CoNi3Si8 in Pmmm, neutral C interstitial, 24-atom cell; SCAN; density of states within about 0.4 eV of the Fermi level 0.208 states/eV per atom
2H Cu3Al martensite; PBEsol; density of states within about 0.4 eV of the Fermi level 0.309 states/eV per atom
Ti7Nb3Si6 in P-62m, Ti-site Ta (8-fold site), 14.3% Ta-doped; PBEsol; density of states within about 0.4 eV of the Fermi level 0.819 states/eV per atom
AuIn2Sn2 in Aea2; revTPSS; density of states within about 0.4 eV of the Fermi level 0.401 states/eV per atom
ZrOsP in P-62m, Zr-site Ta, 16.7% Ta-doped; r2SCAN; density of states within about 0.4 eV of the Fermi level 0.400 states/eV per atom
Pt4S2Se3Te3 in P3m1, Te-site As (site 2 of 3), substituted fraction x = 1/9; PBE+D3(BJ); density of states within about 0.4 eV of the Fermi level 0.299 states/eV per atom
HfNb2VO8 in P2/m; r2SCAN; density of states within about 0.4 eV of the Fermi level 0.256 states/eV per atom; spin polarisation near the Fermi level 80.31 %; largest spin moment on one atom 2.023 μB
PbGe3 in P63mc; PBEsol (remark: doubtful); density of states within about 0.4 eV of the Fermi level 0.182 states/eV per atom
NiAs-type MoN in P63/mmc, (10-10) surface, 7.5 Å film; LDA; density of states within about 0.4 eV of the Fermi level 0.832 states/eV per atom
TiTaNb2N4 in P3m1, Ta-site Sb, substituted fraction x = 1/4; r²SCAN+SOC; density of states within about 0.4 eV of the Fermi level 0.305 states/eV per atom
Sr2HfRuO6 in I4/m, O-site N (6-fold site), 16.7% N-doped; PBEsol (remark: doubtful); density of states within about 0.4 eV of the Fermi level 0.363 states/eV per atom
CrFeB4 in P-6m2, neutral Cr-on-Fe antisite, 24-atom cell; PBE; density of states within about 0.4 eV of the Fermi level 0.443 states/eV per atom
LiFeAs in P4/nmm; r2SCAN (remark: doubtful: it relaxed to a cell whose proportions differ from the given one's by over 8%); density of states within about 0.4 eV of the Fermi level 0.457 states/eV per atom; spin polarisation near the Fermi level -7.77 %; largest spin moment on one atom 2.752 μB
MgGaAl14 in R-3m; PBEsol; density of states within about 0.4 eV of the Fermi level 0.368 states/eV per atom
ferrite (iron), Li on a lattice site, 3.12% Li-doped; PBE; density of states within about 0.4 eV of the Fermi level 0.953 states/eV per atom; spin polarisation near the Fermi level 22.35 %; net spin moment of the cell 67.51 μB; largest spin moment on one atom 2.228 μB
Nb3Cd in Pm-3n; LDA; density of states within about 0.4 eV of the Fermi level 1.282 states/eV per atom